Calculated properties

Pd$_{3}$Ag$_{2}$Au in #11 by DFT-r2SCAN => Fermi-level DOS including spin-orbit effects 0.54 per eV per atom
Hf$_{3}$TiN in #221 by DFT-r2SCAN => Hf–N nearest-neighbor distance 2.22 Å, Hf–Ti nearest-neighbor distance 3.14 Å
copper monoxide in #131 by DFT-r2SCAN => linear pressure coefficient of E$_{g}$ -3.4 meV/GPa, calculated band-gap deformation potential dE_g/d ln V 0.54 eV, calculated hydrostatic deformation potential of the lowest direct gap (dE/d ln V) 0.00 eV, volume dependence of the magnetic moment, ∂ln m/∂ln V 0.09, incompressibility K 159 GPa
Pt$_{4}$CuSn in #12 by DFT-r2SCAN => mean interband ε″ (800–2500 nm) 35